DFT results

[DFT (r2SCAN)] ZnTa15Si6N24 (P-62m, #189): mass per unit volume = 10.78 g/cc, cohesion energy = 6.94 eV/atom, DOS at E_F = 0.081 per eV per atom